Calculated properties

Calculations on the point defect Sb(N) in wurtzite aluminum nitride (charge -1, spin 1/2, about Cs symmetry, nucleus: Al with 4 N at 1.86 to 1.93 Å and 1 Al at 2.63 Å, 2.63 Å from the atom with the most spin, mean of 2 alike) with PBEsol on HSE06 geometries (remark: the isotropic part lacks core polarization) yield an isotropic component of the aluminum-27 hyperfine interaction of 17.7 MHz and a ²⁷Al anisotropic hyperfine constant b (A∥ = a + 2b) of 6.89 MHz.